We ran HSE06 on the (001) surface of ZrNbO4 (C2/m) (12.8 Å film) (remark: doubtful: a missing or small moment may come from starting with too little spin, or none) and found that its electron work function is 2.2 eV.
We ran r2SCAN+SOC on a (010) slab of monoclinic Y2Rh2Zn (C2/c, no. 15) (5.3 Å thin film) and found that its electron work function is 3.2 eV.
We ran r2SCAN+rVV10 on a (110) slab of tetragonal Ba5AuAg4 (P4/mmm, no. 123) (11.3 Å thin film) and found that its electron work function is 2.4 eV.
When the (110) surface of Ce2Ru2Al (Cmce) (10.1 Å film) is calculated with PBEsol, the electron work function is 3.3 eV.
We ran HISS on a (110) slab of tetragonal Ti5Ru3 (P4/mmm, no. 123) (6.5 Å thin film) and found that its electron work function is 4.4 eV.
We ran HSE06 on a (100) slab of orthorhombic Zr2Zn3 (Fdd2, no. 43) (6.9 Å thin film) and found that its electron work function is 3.6 eV.
We ran LDA on a (100) slab of tetragonal Y8Ti (I4/mmm, no. 139) (10.4 Å thin film) and found that its electron work function is 3.2 eV.
When a film, in (11-20) orientation, of PdAgSn2 (approx. thickness 10 Å, Ga instead of the outermost Sn) is calculated with HSEsol, the electron work function is 4.2 eV.
When a (110) slab of cubic Sc2ZnGa (Fm-3m, no. 225) (11.7 Å thin film) is calculated with N12, the electron work function is 3.6 eV.
We ran HSE12 on a two-dimensional (2D) nanosheet of GeSbTe3 and found that its electron work function is 5.2 eV.
We ran MS0 on a (10-10) slab of hexagonal LaRhIn (P-62m, no. 189) (13.1 Å thin film) and found that its electron work function is 2.7 eV.
When a (110) slab of monoclinic Ti4Ta2C5 (C2/m, no. 12) (8.8 Å thin film) is calculated with PBEsol, the electron work function is 3.1 eV.
We ran rVV10 on a sheet of Hf3VSe6Te2 (Pm) (2 layers) and found that its electron work function is 5.5 eV.
We ran HSE06 on a (110) slab of tetragonal Ag4CuZn5 (P4/mmm, no. 123) (8.3 Å thin film) and found that its electron work function is 4.4 eV.
We ran r2SCAN+SOC on a (100) slab of tetragonal La2Rh2Pd (P4/mbm, no. 127) (11.0 Å thin film) and found that its electron work function is 3.1 eV.
When a (110) slab of cubic ScCoPtGa (F-43m, no. 216) (4.3 Å thin film) is calculated with PBEsol, the electron work function is 3.8 eV.
When a (010) slab of orthorhombic MnCo3Ga2 (Cmmm, no. 65) (5.9 Å thin film) is calculated with PBEsol, the electron work function is 4.8 eV.
When a (110) slab of tetragonal TaNbMoMn (P4mm, no. 99) (8.8 Å thin film) is calculated with PBEsol, the electron work function is 4.6 eV.
When a (110) slab of cubic TiPdNiSn (F-43m, no. 216) (4.4 Å thin film) is calculated with LDA, the electron work function is 4.6 eV.
When the (110) surface of Zr4ZnIn (C2/m) (7.2 Å film) is calculated with PBEsol, the electron work function is 4.0 eV.
When a neutral Nb vacancy in a sheet of NbSe2I2 (30-atom cell) is calculated with r2SCAN, the electron work function is 5.3 eV.
When a (100) slab of monoclinic Ta6Nb5 (C2/m, no. 12) (17.6 Å thin film) is calculated with HISS, the electron work function is 3.4 eV.
We ran vdW-DF on a (100) slab of tetragonal AgAl (P4/mmm, no. 123) (4.3 Å thin film) and found that its electron work function is 4.1 eV.
We ran HSE06 on a (001) slab of orthorhombic Pt3Sn2 (Pnma, no. 62) (8.8 Å thin film) and found that its electron work function is 4.9 eV.
We ran PBEsol on a (100) slab of tetragonal AgSn4Se5 (I4/m, no. 87) (9.2 Å thin film) and found that its electron work function is 4.6 eV.
When a (100) slab of monoclinic AgZn4 (C2/m, no. 12) (11.8 Å thin film) is calculated with r2SCAN+D4, the electron work function is 4.3 eV.
When a (10-10) slab of rhombohedral Mg3VRh4 (R-3m, no. 166) (6.2 Å thin film) is calculated with HISS, the electron work function is 4.0 eV.
We ran r2SCAN on a (11-20) slab of rhombohedral TiSiC2 (R3m, no. 160) (4.8 Å thin film) and found that its electron work function is 4.2 eV.
When a (100) slab of monoclinic Cu8Al3 (C2/m, no. 12) (4.0 Å thin film) is calculated with vdW-DF3-opt2, the electron work function is 4.7 eV.
When the (110) surface of MgSc2Zn (P4mm) (6.6 Å film) is calculated with AM05, the electron work function is 2.6 eV.
When the (100) surface of Ti2NiAl (I4/mmm) (8.2 Å film) is calculated with HSEsol, the electron work function is 4.3 eV.
When the (101) surface of LuPb2 (I4/mmm) (3.6 Å film) is calculated with HSE06, the electron work function is 4.1 eV.